zincblende CSi, -2% axial strain in the [001] direction by TPSS → directionally averaged hole effective mass (harmonic mean) 0.506 m0 [lab value: unstrained CSi (3C, F-43m): hole mass 0.45 m_e]
ordered LiI$_{0.75}$Br$_{0.25}$ (Pm$\bar{3}$m, cubic) by LDA → directionally averaged hole effective mass (harmonic mean) 0.757 m0, isotropic shear modulus μ (Hill approximation) 17.77 GPa, Young's modulus E in the Hill approximation 43.80 GPa, max. Γ phonon freq. (computed cell) 228.3 1/cm, Hill-averaged Poisson ratio 0.232, aggregate compressional wave velocity V$_P$ 3.411 km/s
B6O (R-3m) by GGA-PBEsol (remark: doubtful) → directionally averaged hole effective mass (harmonic mean) 0.542 m0
wurtzite AlN by GGA-PBE → directionally averaged hole effective mass (harmonic mean) 0.653 m0
ordered Sc$_{0.5}$In$_{0.5}$N (R3m, rhombohedral), pressure: 10 GPa by LDA → directionally averaged hole effective mass (harmonic mean) 0.965 m0
TlYSe2 (I4/mcm) by GGA-PBEsol → directionally averaged hole effective mass (harmonic mean) 0.334 m0
ordered Ba$_{0.25}$Sr$_{0.75}$S (Pm$\bar{3}$m, cubic) by GGA-PBEsol → directionally averaged hole effective mass (harmonic mean) 0.526 m0, isotropic shear modulus μ (Hill approximation) 31.66 GPa, Young's modulus E in the Hill approximation 78.76 GPa, max. Γ phonon freq. (computed cell) 229.4 1/cm, BaS–SrS mixing energy (Fm$\bar{3}$m endmembers as reference) 28.73 meV per atom, Hill-averaged Poisson ratio 0.244
Al$_2$GaN$_3$ (P3m1, trigonal) by LDA (VWN) (remark: doubtful) → directionally averaged hole effective mass (harmonic mean) 0.577 m0